compound  symmetry  case  method  remark  result
wurtzite ZnO  No. 186  Pb on the Zn site, in the q = +2 charge state  r2SCAN  such values missed their lab check, which had only other elements  initial-state Zn 2p binding-energy shift from the perfect crystal (mean over 3 atoms 3.3 Å from the defect's centre) 1.04 eV; initial-state Zn 2p binding-energy shift from the perfect crystal (mean over 7 atoms 3.4 Å from the defect's centre) 0.98 eV
monoclinic InGaZnO₄  No. 10  O vacancy complexed with a Zn-on-Ga antisite, row-ordered Ga/Zn, charge state -1, at the O site coordinated by 2 Ga (1.88–2.15 Å) and 2 Zn (1.97 Å)  r2SCAN  such values missed their lab check, which had only other elements  initial-state Zn 2p binding-energy shift from the perfect crystal (one atom 0.8 Å from the defect's centre) 0.13 eV; initial-state Zn 2p binding-energy shift from the perfect crystal (mean over 2 atoms 2.1 Å from the defect's centre) 0.41 eV; initial-state Ga 2p binding-energy shift from the perfect crystal (one atom 2.7 Å from the defect's centre) -0.21 eV; initial-state Ga 2p binding-energy shift from the perfect crystal (mean over 2 atoms 3.4 Å from the defect's centre) -0.46 eV; initial-state Zn 2p binding-energy shift from the perfect crystal (mean over 2 atoms 3.5 Å from the defect's centre) -0.40 eV